Within r2SCAN, an O atom (bonded to 2 In and 2 Zn; 2.97 Å from the defect) at an O vacancy (charge +2; the missing O was bonded to 1 In and 3 Zn; nearest metals In at 2.0 Å, Zn at 2.0 Å, Zn at 2.3 Å, Zn at 3.1 Å and Zn at 3.2 Å) in low-density amorphous structure of InGaZnO4 at 4.75 grams per cubic centimetre (remark: such values missed their lab check; a learned potential made the glass; the sign means little, as η is near 1) is found to have a quadrupole coupling C_Q of ¹⁷O of 2.53 MHz and a field-gradient asymmetry η of 0.99.